GeSi4 in Cm, neutral Ge-site vacancy (site 2 of 2), 30-site supercell, μ_Si at the Si-rich limit | WC (remark: doubtful: it includes the strain energy of another functional's geometry) | E_form: 3.61 eV
Na5Cd2As3 in I4/mmm, neutral Na self-interstitial, 30-atom host supercell, chemical potentials taken from the elemental phases | DFT (r2SCAN) | E_form: 0.59 eV
Ga2AlP2Sb in P3m1, neutral Sb self-interstitial, 24-atom host supercell, chemical potentials taken from the elemental phases | RPBE (remark: doubtful: it includes the strain energy of another functional's geometry) | E_form: 4.13 eV
In3Al2As2Sb3 in Imm2, neutral Sb-on-In antisite (site 2 of 3), 30-atom cell, from the pure elements | MACE-MPA-0 (machine-learned potential) | E_form: 1.03 eV